DFT results

amorphous 2:3:1 indium-gallium-zinc oxide, H atom (neighbours In at 1.80 Å (which has 5 O), Zn at 1.85 Å (4 O); nearest O at 2.54 and 2.57 Å) at interstitial H (charge -1; as H on metal; nearest metals In at 1.8 Å, Zn at 1.9 Å, Ga at 2.3 Å, In at 2.6 Å and In at 3.5 Å) | DFT-r2SCAN (remark: such values missed their lab check, which had only other elements; a learned potential made the glass; usually not the lowest form at this charge; includes a lasting rearrangement of the glass) | ²H C_Q 0.040 MHz | EFG asymmetry parameter η 0.70
amorphous In-Zn oxide (In:Zn = 1:1), H atom (neighbours Zn at 1.70 Å (which has 4 O), Zn at 1.83 Å (4 O); nearest O at 2.60 and 2.76 Å) at interstitial H (charge -1; as H on metal; nearest metals Zn at 1.7 Å, Zn at 1.8 Å, Zn at 2.8 Å, Zn at 3.1 Å and In at 3.5 Å) | DFT-r2SCAN (remark: such values missed their lab check, which had only other elements; a learned potential made the glass; usually not the lowest form at this charge) | ²H C_Q 0.034 MHz | EFG asymmetry parameter η 0.89
amorphous oxide of In and Zn in the atomic ratio 5:1, H atom (neighbours In at 1.89 Å (which has 5 O), In at 1.98 Å (5 O), In at 2.00 Å (5 O); nearest O at 2.39 and 2.39 Å) at an O vacancy with one H 4.1 Å away (charge +1; as H on metal; the missing O was bonded to 4 In; the metals nearest to the vacant site are In at 2.2 Å, In at 2.3 Å, In at 2.5 Å, In at 2.7 Å and Zn at 2.9 Å) | LAK on r2SCAN geometries (remark: such values missed their lab check, which had only other elements; a learned potential made the glass) | ²H C_Q -0.045 MHz | EFG asymmetry parameter η 0.41
amorphous In-Ga-Zn oxide (In:Ga:Zn = 1:3:2), H atom (neighbours Zn at 1.82 Å (which has 3 O), In at 1.96 Å (4 O), Zn at 2.00 Å (3 O); nearest O at 2.63 and 2.84 Å) at interstitial H (charge -1; as H on metal; nearest metals Zn at 1.8 Å, In at 2.0 Å, Zn at 2.0 Å, Ga at 3.1 Å and Zn at 3.6 Å) | DFT-r2SCAN (remark: such values missed their lab check, which had only other elements; a learned potential made the glass; usually not the lowest form at this charge; includes a lasting rearrangement of the glass; the sign means little, as η is near 1) | ²H C_Q 0.036 MHz | EFG asymmetry parameter η 0.92
amorphous In-Zn oxide (In:Zn = 1:2), H atom (of a hydroxyl; nearest O at 0.993 and 1.74 Å; its O has Zn at 2.07 Å (which has 5 O), In at 2.25 Å (5 O), In at 2.26 Å (4 O)) at interstitial H (charge -1; as a hydroxyl; nearest metals Zn at 2.4 Å, Zn at 2.4 Å, Zn at 2.4 Å, Zn at 2.4 Å and In at 2.5 Å) | LAK on r2SCAN geometries (remark: such values missed their lab check, which had only other elements; a learned potential made the glass; it may ionize in a larger cell; metals trap two of the electrons, and in HSE06 such forms are almost never as stable as charge +1) | ²H C_Q 0.205 MHz | EFG asymmetry parameter η 0.01
amorphous 1:1:4 indium-gallium-zinc oxide, H atom (of a hydroxyl; nearest O at 0.982 and 1.81 Å; its O has Zn at 1.99 Å (which has 4 O), In at 2.17 Å (6 O), Ga at 2.27 Å (5 O)) at interstitial H (charge +1; as a hydroxyl; nearest metals Zn at 2.3 Å, Ga at 2.6 Å, Ga at 2.7 Å, In at 2.9 Å and Zn at 2.9 Å) | HSE06 on r2SCAN geometries (remark: such values missed their lab check, which had only other elements; a learned potential made the glass) | ²H C_Q 0.244 MHz | EFG asymmetry parameter η 0.01
amorphous Ga-Zn oxide (Ga:Zn = 1:1), H atom (of a hydroxyl; nearest O at 0.984 and 1.83 Å; its O has Ga at 1.85 Å (which has 4 O), Zn at 1.97 Å (4 O)) at interstitial H (charge +1; as a hydroxyl; nearest metals Ga at 2.4 Å, Zn at 2.5 Å, Ga at 2.6 Å, Zn at 3.1 Å and Zn at 3.1 Å) | DFT-r2SCAN (remark: such values missed their lab check, which had only other elements; a learned potential made the glass; includes a lasting rearrangement of the glass) | ²H C_Q 0.232 MHz | EFG asymmetry parameter η 0.08
amorphous 1:4:1 indium-gallium-zinc oxide, H atom (neighbours Ga at 1.67 Å (which has 3 O), Ga at 1.71 Å (4 O); nearest O at 2.59 and 2.73 Å) at an O vacancy holding one H (charge +1; as H on metal; the missing O was bonded to 3 Ga; nearest metals Ga at 1.7 Å, Ga at 1.9 Å, Ga at 2.4 Å, Ga at 3.6 Å and Ga at 3.8 Å) | DFT-r2SCAN (remark: such values missed their lab check, which had only other elements; a learned potential made the glass) | ²H C_Q 0.079 MHz | EFG asymmetry parameter η 0.23